Calculated properties

At the r2SCAN+rVV10 level, a free-standing (001) film of 6 cation layers cut from polar orthorhombic (Pca21) Hf0.5Zr0.5O2 (polar axis c, Hf and Zr in alternate planes, at +3% biaxial strain, with 1 × (OH⁻ added on the positive face and H⁺ added on the negative face) per 28 Å² cell) (remark: not checked against measurements) shows an average M–OH distance for OH bridging 2 metal centers on the P− side of 2.21 Å and an average Bader charge of OH coordinated to 2 cations on the negatively polarized surface of -0.69 e.
According to r2SCAN+rVV10, a freestanding anatase (I41/amd) TiO₂ (112) slab with 6 cation layers (adsorbate density 1 HCl/29 Å² on each face) (remark: not checked against measurements) has a mean d(M–OH) for surface OH bonded to 2 cations of 1.96 Å and an average Bader charge of surface OH bonded to 2 cations of -0.60 e.
At the r2SCAN+rVV10 level, a free-standing HfO₂ slab (parent phase: tetragonal P42/nmc, orientation: (101), cation layers: 5) (indexing cell 3.6 Å × 3.6 Å × 5.2 Å, H₂O uptake of 3 per 45 Å² per side) (remark: not checked against measurements; it may have no barrier to the lower form; only metastable) shows a mean d(M–OH) for surface OH bonded to 2 cations of 2.20 Å, an average Bader charge of surface OH bonded to 2 cations of -0.70 e, a mean d(M–OH) for surface OH bonded to 3 cations of 2.32 Å, an average Bader charge of surface OH bonded to 3 cations of -0.70 e, a mean d(M–H₂O) for surface H₂O bonded to 1 cation of 2.34 Å and an average q_Bader of surface H₂O bound to 1 cation of 0.00 e.
According to r2SCAN+rVV10, a free-standing (111) film of 4 cation layers cut from polar orthorhombic (Pca21) ZrO2 (polar axis c, with 4 H2O taken up on each face and 1 × (H⁺ taken off on the positive face and H⁺ added on the negative face) per 46 Å² cell) (remark: not checked against measurements) has an average cation–OH bond length for 2-fold coordinated OH on the positive polar surface of 2.28 Å, a mean net charge from Bader analysis of OH with 2 cation neighbours on the polarisation's positive face of -0.71 e, an average cation–OH bond length for 3-fold coordinated OH on the positive polar surface of 2.29 Å, a mean net charge from Bader analysis of OH with 3 cation neighbours on the polarisation's positive face of -0.69 e, an average bond length of H₂O coordinated to 1 cation on the positively polarized surface of 2.36 Å and a mean atoms-in-molecules (AIM) charge of H₂O linked to 1 cation on the positively poled face of 0.01 e.